SevenNet-l3i5 (machine-learned potential) run on CoCuSn8 (C222) finished: GH = 9.80 GPa, Young's modulus E in the Hill approximation = 27.67 GPa, VRH Poisson's ratio = 0.412, polycrystalline longitudinal sound velocity = 2.958 km s⁻¹, shear sound speed (polycrystalline) = 1.143 km s⁻¹, Debye temperature from elastic constants = 134.3 K
LDA (VWN) run on LiVF6 (C2/m), +2.4% uniaxial strain along [001] finished: computed energy band gap = 3.06 eV
GGA-PBEsol run on Mg2Zn2S3Se (P3m1), +1% uniaxial strain along [11-20] finished: cell volume per atom = 21.8 Å3/atom
r²SCAN run on FrOsF6 (R-3m), (10-10)-plane biaxial strain: +2%, cell clamped out of plane finished: maximum site-projected spin moment = 1.677 Bohr magnetons, E(ε) − E(0) = 1.558 meV/atom, mean in-plane normal stress in the tension-positive convention = 0.603 GPa
r²SCAN run on ordered In0.4Al0.6P (Imm2) finished: effective mass of electrons = 0.34 mₑ
MACE-MPA-0 (machine-learned potential) run on V6Mo (R-3), (0001)-plane biaxial strain: +3%, cell clamped out of plane finished: E(ε) − E(0) = 28.60 meV/atom, mean in-plane normal stress in the tension-positive convention = 10.33 GPa
HISS run on Sc2IrPd (P4/mmm) finished: mean density of states in a window of roughly ±0.2 eV centred on EF = 0.289 states/eV per atom, avg. Fermi velocity vF = 8.239 10⁵ m/s
r²SCAN run on wakefieldite (YVO4), under uniaxial strain of +1% in the [001] direction finished: cell parameter a = 7.110 angstrom, lattice parameter c = 6.359 angstrom, D_calc = 4.212 g/cm^3, average nearest-neighbor distance = 1.810 angstrom, shortest V nearest-neighbour distance = 1.713 angstrom, longest V bond length in the first coordination shell = 1.713 angstrom [measured: unstrained YVO4 (I41/amd): a = 7.119, c = 6.29 Å (single crystal, 300 K), density 4.22 g/cm³ (298 K)]